First-principles data

| Crystal | Space group | System | Method | Remark | Highest phonon wavenumber at q = 0 (without LO–TO splitting) [cm-1] |
|---|---|---|---|---|---|
| TiWP2 | P-3m1 | - | HSE | without LO-TO splitting | 431 |
| ZrTe2 (zirconium ditelluride) | C2/m | - | GGA-PBEsol | without LO-TO splitting | 223 |
| Au2HgSiS3Te | Cm | (001) biaxial strain, ε = +2.25% | GGA-PBEsol | without LO-TO splitting | 495 |
| Zr2Al | I4/mcm | +4.5% uniaxial strain along [100] | r²SCAN | without LO-TO splitting | 364 |